{"compound": "vacant O site with NH introduced, near the interface of amorphous HfO2 on amorphous In2O3", "system": "1.0 Å deep in a-HfO2, measured from interface 1", "method": "DFT (r2SCAN)", "remark": "one site in one model; a lower structure may be missing; not checked against measurements", "Eb(NH) (free-radical reference, EF = E_CBM of a-In2O3, positive if bound) [eV]": 3.29}
{"compound": "near-interfacial (V_O + NH) defect in a-SiO2/a-InGaZnO4 heterostructure model 2", "system": "0.4 Å deep in a-SiO2, measured from interface 1", "method": "hybrid DFT (HSE06)", "remark": "one site in one model; includes a wider rearrangement of the stack; not checked against measurements", "binding energy (positive if bound) relative to a free NH radical, charge 0 before and after [eV]": 4.86, "E_bind(NH) (relative to the isolated radical, Fermi energy at the VBM of amorphous InGaZnO4, positive if exothermic) [eV]": 1.76, "binding energy EB w.r.t. an isolated NH radical (EF = (EC + EV)/2 in a-InGaZnO4, positive means bound) [eV]": 4.39, "Eb(NH) (free-radical reference, EF = E_CBM of a-InGaZnO4, positive if bound) [eV]": 4.86}
{"compound": "vacant O site with NH introduced, near the interface of amorphous Al2O3 on amorphous InGaZnO4", "system": "0.4 Å deep in a-Al2O3, measured from interface 2", "method": "HISS", "remark": "one site in one model; not checked against measurements", "binding energy (positive if bound) relative to a free NH radical, charge 0 before and after [eV]": 5.35}